Calculated properties

According to DFT-PBEsol, Ni<sub>Cu</sub> in Al<sub>4</sub>CuTi (space group No. 139) (1/4 substitution) has a substitutional energy of -0.5 eV.